{"compound": "monoclinic Sc3YO8", "space_group": "Cm", "system": "+0.8% biaxial strain in the (010) plane", "method": "DFT (PBEsol)", "strain energy per atom [meV atom⁻¹]": 1.135, "average in-plane normal stress (+ tensile, − compressive) [GPa]": 2.087}
{"compound": "cubic AlZnRhIr", "space_group": "F-43m", "system": "-1.6% biaxial strain in the (110) plane", "method": "SevenNet-l3i5 (machine-learned potential)", "strain energy per atom [meV atom⁻¹]": 6.821, "average in-plane normal stress (+ tensile, − compressive) [GPa]": -5.210}
{"compound": "trigonal TiSi2C3", "space_group": "P3m1", "system": "-1% uniaxial strain along [0001]", "method": "TM", "strain energy per atom [meV atom⁻¹]": 1.400, "stress along the uniaxial loading direction (positive for tension) [GPa]": -3.942}
{"compound": "rhombohedral Al2In5P4As3", "space_group": "R3m", "system": "+1.6% biaxial strain in the (0001) plane", "method": "r²SCAN+D4", "strain energy per atom [meV atom⁻¹]": 5.767, "average in-plane normal stress (+ tensile, − compressive) [GPa]": 2.256}
{"compound": "orthorhombic Zn2SrO3", "space_group": "Immm", "system": "-4.5% biaxial strain in the (001) plane, other dimensions held", "method": "MS1", "strain energy per atom [meV atom⁻¹]": 45.74, "average in-plane normal stress (+ tensile, − compressive) [GPa]": -14.47}
{"compound": "orthorhombic In3Zn3Co3Zr2Hf", "space_group": "Imm2", "system": "+1.5% biaxial strain in the (001) plane", "method": "r²SCAN+SOC", "strain energy per atom [meV atom⁻¹]": 2.474, "average in-plane normal stress (+ tensile, − compressive) [GPa]": 1.687}
{"compound": "tetragonal Al2In2PAs3", "space_group": "P-4m2", "system": "+1% biaxial strain in the (110) plane", "method": "r2SCAN meta-GGA", "strain energy per atom [meV atom⁻¹]": 1.551, "average in-plane normal stress (+ tensile, − compressive) [GPa]": 0.987}
{"compound": "B3 aluminium phosphide", "system": "+1% biaxial strain in the (110) plane, other dimensions held", "method": "SevenNet-0 (machine-learned potential)", "strain energy per atom [meV atom⁻¹]": 2.526, "average in-plane normal stress (+ tensile, − compressive) [GPa]": 1.918}